TaN (space group #189), Rh_N defect, chemical potentials bounded by the elemental phases or spontaneous vacancy formation, competing compounds not considered; optB86b-vdW on r²SCAN geometries (remark: not checked against measurements; may not be converged with the cell's size); solution energy (Ta-rich, Rh from bulk Rh): 4.79 eV; solution energy (N-rich, Rh from bulk Rh): 7.47 eV
extra Sr atom in organosilicate glass (SiCOH) with one methyl group to three Si, q = 0, average of the lowest-energy sites of the cells; HSE06 on r²SCAN geometries (remark: not checked against measurements; the glass is a bond-switching model); solution energy (against a free Sr atom): -1.65 eV
Ta4N5 (space group #87), Au_i defect; optB86b-vdW on r²SCAN geometries (remark: not checked against measurements; a lower, disordered structure isn't counted); solution energy (against bulk Au): 5.85 eV
TiSi (space group #62), P_i defect, preferred site, P chemical potential from P2(g); PBEsol on rescaled r²SCAN geometries (remark: not checked against measurements); solution energy (without zero-point energy): 1.53 eV; solution energy (with zero-point energy from r2SCAN): 1.57 eV
AlOs (space group #221), Sn_Al defect, chemical potentials bounded by the elemental phases or spontaneous vacancy formation, competing compounds not considered; PBEsol on r²SCAN geometries (remark: not checked against measurements); solution energy (Os-rich, Sn from bulk Sn): 1.09 eV; solution energy (Al-rich, Sn from bulk Sn): 1.80 eV
Mo3Al (space group Pm-3n), Be on Mo's site; PBEsol on r²SCAN geometries (remark: not checked against measurements); solution energy (against bulk Be and bulk Mo): 1.71 eV
ScAl (space group Pm-3m), Cu on Al's site; r²SCAN (remark: not checked against measurements); solution energy (against bulk Cu and bulk Al): 0.40 eV
an extra Na atom in amorphous Ti47N33O20, relaxed from the largest voids, mean over sites; RPBE on r²SCAN geometries (remark: not checked against measurements; a learned potential made the glass); solution energy (against bulk Na): 0.82 eV
Ti (space group P63/mmc), Be on Ti's site; r²SCAN (remark: not checked against measurements); solution energy (against bulk Be): 0.30 eV
Nb2N (space group #162), Ti_i defect; PBEsol on r²SCAN geometries (remark: not checked against measurements); solution energy (against bulk Ti): 5.96 eV
WN (space group #221), vanadium interstitial; r²SCAN (remark: not checked against measurements); solution energy (against bulk V): -1.70 eV
Pd2Si (space group P-62m), Ca on Pd's site, the lowest of the inequivalent sites; r²SCAN (remark: not checked against measurements); solution energy (against bulk Ca and bulk Pd): 0.03 eV